Simulation summary

Formula & Case & Functional & Remark & Result \\
\hline
an O vacancy near the interface of SiO2 on the polar faces of 4H-SiC & 2.6 Å into the amorphous SiO2 from interface 1, the Si face, (0001), of 4H-SiC against SiO2, at a site bonded to 2 Si & HSE & one site in one model & total spin moment in charge state +2 0.00 μB; shortest Si-Si distance across the vacancy in charge state +2 2.41 Å \\
bare AlN(10-10) & surface Al atom (bonded to 3 N, and to N of the adsorbate; 0.1 Å above the adsorbate-free surface's top heavy atom) beside the adsorbed product of the step SiMe3(NMe2) → SiMe3* + NMe2*, coverage 1.08 per nm² & HSE06 ΔSCF on r²SCAN+rVV10 geometries & its lab check passed, but had no case like this; the product may have lower forms & aluminum 2p3/2 core-electron binding energy shift (ΔCEBE) from the same level in the substrate 0.38 eV \\